Calculated properties

Q: What does B3LYP-D4/C-PCM give for the second intermediate in the aqueous oxidation of the Si-Ge bond of SiH2(OH)-Ge(GeH3)3 (a cluster model of SiGe) by H2O2 (3 further explicit waters, etchant at 1 mol/L, multistep oxidation; at this point: adduct)?
A: The interatomic distance r(Si-Ge) for the bond to the departing group is 2.398 Å.

Q: What does rev-vdW-DF2 give for C₆H₆/C54-TiSi₂(111) (Si-terminated, Si precoverage 17.6 nm⁻²) (simulation cell of 1.82 nm² in the surface plane) (remark: this method missed its lab check on clean surfaces; the layer is metastable; the clean surface's cell may differ in width)?
A: The change in adsorbate binding energy from the clean surface (positive = weakened, negative = strengthened) is 0.02 eV.

Q: What does hybrid DFT (HSE06) give for Cl occupying the oxygen site in amorphous 2:1:1 In-Ga-Zn oxide (E_F − E_CBM = 0, vs. ½Cl₂ and ½O₂) (remark: a learned potential made the glass; not checked against measurements)?
A: The standard deviation of the formation energy over sites, charge state +1 is 0.49 eV.

Task: estimate the DFT (r2SCAN) result for an O atom (bonded to 2 Ga and 1 Zn; 3.98 Å from the defect) at an O vacancy (charge 0; the missing O was bonded to 2 In, 1 Ga and 1 Zn; nearest metals Ga at 2.0 Å, Zn at 2.5 Å, In at 2.6 Å, In at 2.9 Å and Zn at 3.3 Å) in amorphous InGaZnO4 of low density (4.75 g/cm³) (remark: such values missed their lab check; a learned potential made the glass).
Answer: C_Q (e²qQ/h) of ¹⁷O 5.26 MHz and η_Q 0.59

Task: estimate the DFT (r2SCAN) result for a free-standing 1.71 nm thick (0001) film of ruthenium (Ru) (P6₃/mmc, hexagonal) (8 layers of atoms, upper face decorated with ordered nitrogen adatoms (7.9 nm⁻²), J ∥ [112̄0], T = 300 K) (remark: not checked against measurements).
Answer: ballistic conductance per unit width for a Fermi level shift of -0.2 eV 26.0 G₀/nm, ballistic conductance per unit width for a Fermi level shift of -0.1 eV 26.1 G₀/nm, ballistic conductance per unit width for a Fermi level shift of +0.1 eV 27.0 G₀/nm and ballistic conductance per unit width for a Fermi level shift of +0.2 eV 29.2 G₀/nm

Q: What does ωB97M-V//ωB97X-D3(BJ) give for gaseous SnCl2(AsH3) (name: (arsine)dichlorotin) (remark: not checked against measurements)?
A: The first vertical ionization energy is 9.23 eV, the IP_ad is 8.75 eV, the vertical electron affinity EA_v is 0.39 eV, the AEA to a weakly bound anionic complex of fragments is 1.44 eV and the negative-ion vertical detachment energy (ion made up of loosely held fragments) is 1.85 eV.

Q: What does CCSD(T)//ωB97X-D3(BJ) give for gaseous NiMe (name: methylnickel) (remark: not checked against measurements; a ground state's spin is unsure)?
A: The adiabatic electron affinity (EA_a) is 0.42 eV and the VDE of the anion is 0.49 eV.

Task: estimate the optB88-vdW//rev-vdW-DF2 result for MoBr₃ on Mo(110) with 8.0 preadsorbed N atoms per nm² (simulation cell of 1.12 nm² in the surface plane) (remark: the same calculation in rev-vdW-DF2 missed its lab check on clean surfaces; an adsorbed state may be short-lived).
Answer: adsorption energy E_ads (negative = bound) -4.08 eV

Task: estimate the r2SCAN+rVV10 result for a C atom (in C2H6N; bonded to 3 H and N; one of 2 alike) of the adsorbed product of the step SiMe3(NMe2) → SiMe3* + NMe2* on pristine bixbyite-type In₂O₃(111) (coverage = 0.56/nm2) (remark: the product may have lower forms).
Answer: shortest C-H bond distance 1.09 Å, distance from C to its farthest bonded H neighbor 1.10 Å, carbon–nitrogen bond length 1.47 Å and Δz above the uppermost heavy atom of the adsorbate-free surface 1.8 Å

Q: What does collision theory for hard spheres 5 Å across give for the gas-phase ligand-exchange reaction ReCl₅ + AlH₃ → ReHCl₄ + AlH₂Cl (remark: not checked against measurements; no saddle was found, and the real rate may be far lower; the pair may be trapped as a complex)?
A: The upper limit to log₁₀ k at 100 °C (high-pressure limit, k in cm³ molecule⁻¹ s⁻¹) is -9.4, the upper limit to log₁₀ k at 200 °C (high-pressure limit, k in cm³ molecule⁻¹ s⁻¹) is -9.3, the upper limit to log₁₀ k at 300 °C (high-pressure limit, k in cm³ molecule⁻¹ s⁻¹) is -9.3 and the upper limit to log₁₀ k at 400 °C (high-pressure limit, k in cm³ molecule⁻¹ s⁻¹) is -9.2.

Task: estimate the DFT (r2SCAN) result for Ru on Al's site in wurtzite AlN (P63mc) (net spin 0 μB at charge +1 and 1 μB at charge 0) (remark: from an extrapolated curve; such barriers missed their lab check, and real ones can be far lower).
Answer: classical electron trapping barrier from configuration-coordinate potential energy curves, defect charge +1 before capture 1.24 eV

Q: What does r2SCAN-D4//ωB97X-D3(BJ) give for dissociative electron attachment to gas-phase Sn(SiH₃)₂ forming SiH₃⁻ and Sn(SiH₃) (remark: not checked against measurements)?
A: The thermodynamic energy threshold E_thr at 0 K is 0.80 eV.

Q: What does hybrid DFT (HSE06) give for an interface-adjacent H interstitial at the coherent Al₀.₂₅Ga₀.₇₅N/GaN(0001) heterointerface (2.5 Å into the Al0.25Ga0.75N from interface 1, the Ga face, (0001), of GaN against Al0.25Ga0.75N, bonded to 1 Ga + 1 N at charge +1, bonded to 1 Al + 2 Ga at charge -1, Fermi level at the VBM of GaN, against H2 molecules) (remark: one site in one model; not checked against measurements)?
A: The formation energy (q = 0) is 3.00 eV and the formation energy (q = -1) is 4.96 eV.

Task: estimate the rev-vdW-DF2//r2SCAN+rVV10 result for the reaction SiHCl3(g) → SiCl3* + H* (dissociative adsorption) at neighbouring atoms of two dimers in one row (bare Ge and bare Ge) on clean Ge(001)-(2×1) (2.56 nm² slab cell) (remark: not checked against measurements).
Answer: E_ads before reaction (negative = bound) -0.38 eV and energy of the product relative to the separated reactants -1.24 eV

Task: estimate the r2SCAN-D4//ωB97X-D3(BJ) result for the gas-phase EI fragmentation pathway W(C₂H₄)(CO)₄ + e⁻ → [W(C₂H₄)(CO)₃]⁺ + CO + 2e⁻ (remark: not checked against measurements).
Answer: thermodynamic energy threshold E_thr at 0 K 9.91 eV

Task: estimate the transition-state theory on r2SCAN+rVV10 result for the reaction O-H* + Hf(MeCp)2Me(OMe) → O-Hf(MeCp)2Me* + MeOH (Hf(MeCp)2Me(OMe) = methoxo(methyl)bis(methylcyclopentadienyl)hafnium) at a full inhibitor layer of acetic acid (bound by AcOH + OH* → C2H3O2* + H2O; 3.4 per nm²), less one molecule per cell, on OH-terminated amorphous SiO₂ (4.1 OH nm⁻²) (1.45 nm² slab cell, gas phase at 10 Pa) (remark: not checked against measurements; one patch of a glass that a learned potential made; the slab has a lower form; with estimated vibrations).
Answer: log10 of the attempt frequency for reaction from the adsorbed state in s⁻¹ at 250 °C 10.9 and log10 of the rate constant from the adsorbed state in s⁻¹ at 250 °C 1.9

Q: What does r2SCAN on r2SCAN+rVV10 geometries give for a surface Si atom (bonded to 3 Si, and to O of the adsorbate; 0.4 Å below the adsorbate-free surface's top heavy atom) beside intact adsorbed acetic acid on p(2×2) asymmetric-dimer reconstruction of clean Si(100) (coverage = 0.85/nm2)?
A: The ground-state q_Bader(Si) is 0.69 e and the Si Bader charge (core-hole state, incl. hole charge) is -0.32 e.

Task: estimate the DFT (r2SCAN) result for the Hᵢ-Y_Al complex in α-aluminum oxide (R3̄c, rhombohedral) (q = +1, point group C1).
Answer: d(H–O) at the defect 0.990 Å, H···O distance from the defect H atom to the nearest acceptor it points toward 1.731 Å and total magnetic moment (spin contribution) 0 Bohr magnetons

Q: What does harmonic transition-state theory on optB88-vdW//rev-vdW-DF2 give for the reaction cyclo[C(CH3)CH2CH2CHCH]* → MeCpH* + H* on Ir(211) (MeCpH: 1-methylcyclopentadiene) (remark: the same calculation in rev-vdW-DF2 missed its lab check on barriers)?
A: The lg(k_fwd/s⁻¹) at 200 °C is 11.1, the lg(k_fwd/s⁻¹) at 300 °C is 11.3, the lg(k_fwd/s⁻¹) at 400 °C is 11.5 and the log₁₀(k_−1/s⁻¹), reverse step, per site with θ = 1 for each reacting adsorbate, T = 300 °C is 4.5.

Q: What does CCSD(T)//ωB97X-D3(BJ) give for the gas-phase dissociation MnCl → Mn + Cl (remark: not checked against measurements)?
A: The BDE(0 K) is 3.46 eV.

Q: What does r2SCAN + a Boltzmann size-effect model give for Heusler LiAg₂In (J ⟂ [110] within the (001) surface plane, single crystal, Fuchs-Sondheimer-type diffuse surfaces with p = 0) (remark: not checked against measurements; its bulk resistivity comes from a calculation that missed its lab check)?
A: The thin-film resistivity at 295 K and 5 nm thickness is 17.8 μΩ·cm, the thin-film resistivity at 295 K and 10 nm thickness is 12.8 μΩ·cm and the thin-film resistivity at 295 K and 20 nm thickness is 10.0 μΩ·cm.

Task: estimate the r2SCAN with semicore states result for a Zn atom (bonded to 4 O at 1.90 to 2.04 Å) (the higher in coupling of 2 such) in non-crystalline In–Ga–Zn oxide with [In]:[Ga]:[Zn] = 1:1:4 (defect-free, melt-quenched sample 1) (remark: such values missed their lab check; a learned potential made the glass).
Answer: ⁶⁷Zn NQCC (C_Q) 19.3 MHz

Q: What does r2SCAN+rVV10//rev-vdW-DF2 give for the elementary step Al(CH₃CH(CH₂)CH₃)(Cp)* → Al(CH₃CH(CH₂)CH₃)* + (Cp)* on the mixed Al/Rh termination of RhAl(110) (remark: this method puts whole depositions too far uphill)?
A: The ΔE of reaction with adsorbates at infinite separation is 0.07 eV.

Q: What does harmonic transition-state theory on optB88-vdW//rev-vdW-DF2 give for the surface reaction MoF₆_ads + Si_ads → MoF₅_ads + SiF_ads on Si-terminated Mo₅Si₃(110) (remark: the same calculation in rev-vdW-DF2 missed its lab check on barriers; the saddle is only one stage's, and another may be higher; DFT didn't follow the whole path)?
A: The base-10 logarithm of the per-site forward rate constant in s⁻¹ at 200 °C and unit coverages is 9.0, the base-10 logarithm of the per-site forward rate constant in s⁻¹ at 300 °C and unit coverages is 9.7, the base-10 logarithm of the per-site forward rate constant in s⁻¹ at 400 °C and unit coverages is 10.3 and the log₁₀(k_−1/s⁻¹), reverse step, per site with θ = 1 for each reacting adsorbate, T = 300 °C is -5.4.

Task: estimate the ωB97M-V//ωB97X-D3(BJ) result for the gas-phase dissociation NtBu⁺ (rearranged) → tBu⁺ + N (parent molecule: tert-butylnitrene) (remark: not checked against measurements).
Answer: 0 K dissociation energy 3.72 eV

Q: What does DFT (r2SCAN) give for polar orthorhombic (Pca21) HfO₂ with C on 3.12% of the cation sites (σ = 0, one Hf₃₁CO₆₄ SQS supercell, coherent polarization reversal with polar/spacer layer exchange) (remark: not checked against measurements)?
A: The ferroelectric switching barrier is 79.1 meV per formula unit, the E_reversed − E_initial (dopants fixed in place) is 56.3 meV per formula unit and the spontaneous polarization P_s (half the switched charge along c) is 45.4 μC/cm².

Task: estimate the RPBE ΔSCF on r2SCAN+rVV10 geometries result for an F atom (bonded to Mo, and to Al of the surface; F-Mo 2.26 Å, F-surface Al 1.81 Å; one of 2 alike) of intact adsorbed MoF6 on clean RuAl(110) (coverage = 1.00/nm2) (remark: its lab check passed, but had no case like this; partly dissociated, with a bond stretched by over 18%; at best metastable, as a reacted form is lower).
Answer: Fermi-referenced F 1s XPS binding energy calibrated to a single measured peak 684.15 eV

Q: What does transition-state theory on HSE06-D3(BJ)//r2SCAN+rVV10 give for HfCl4 adsorbed on bare noncrystalline HfO₂ (1.19 nm² slab cell, gas phase at 10 Pa) (remark: not checked against measurements; one patch of a glass that a learned potential made; the adsorbed molecule has a nearly broken bond)?
A: The log10 of the equilibrium fractional coverage by the intact molecule at 250 °C, ignoring reactions is 0.0.

Task: estimate the BEEF-vdW on rev-vdW-DF2 geometries result for an ordered monolayer of the carboxylic acid C12H24O2 (R-COOH → RCOO* + H*, R = undecyl, H* on a surface anion) on bare anatase TiO2(101) (2.58 molecules per nm², 1 per cell) (remark: not checked against measurements).
Answer: energy of reaction per attached molecule starting from the unfunctionalised substrate and the gas (negative if downhill) -1.53 eV

Q: What does rev-vdW-DF2 give for an AbA-CbC-stacked bilayer of Janus WSSe (S-W-Se, bottom to top) on WSe₂ (atomic planes listed from the bottom, A/B/C for anions, layers strained to share one in-plane unit cell) (remark: not checked against measurements; sensitive to the choice of valence shells)?
A: The energy relative to AbA BaB stacking is 19.83 meV per unit cell and the interlayer separation measured between the facing planes of atoms is 3.172 Å.

Q: What does DFT (PBEsol) give for the band of the O-H stretch of weakly hydrogen-bonded OH bonded to Sn (6 modes per cell) on hydroxylated rutile SnO2(110), with 4.7 terminal OH and 4.7 bridging OH per nm² (lateral cell size 1.3 nm²) (remark: not checked against measurements; rough, from few k-points)?
A: The in-plane infrared intensity I_x + I_y per cell is 790 km/mol.

Task: estimate the harmonic transition-state theory on rev-vdW-DF2 result for WF₅_ads + AlH₃F_ads → WHF₅_ads + AlH₂F_ads over W(110) (remark: this method missed its lab check on barriers; only an estimate, as no saddle converged; further bonds break past the saddle).
Answer: base-10 logarithm of the per-site forward rate constant in s⁻¹ at 200 °C and unit coverages 2.5, base-10 logarithm of the per-site forward rate constant in s⁻¹ at 300 °C and unit coverages 4.4, base-10 logarithm of the per-site forward rate constant in s⁻¹ at 400 °C and unit coverages 5.7 and log₁₀(k_−1/s⁻¹), reverse step, per site with θ = 1 for each reacting adsorbate, T = 300 °C 13.1